A neutral Ti vacancy (next to 3 Ti, 12 Zn and 1 Zr) in ZrTi3Zn8 [P3m1] (36-atom cell, from the pure elements) was studied in HSE06 (remark: doubtful: it includes the strain energy of another functional's geometry), where its formation energy equals 2.69 eV. Within LDA, a neutral Sn vacancy in SnSi2N4 [Cc] (28-atom cell, from the pure elements) (remark: doubtful: it includes the strain energy of another functional's geometry) is found to have a formation energy of 8.17 eV.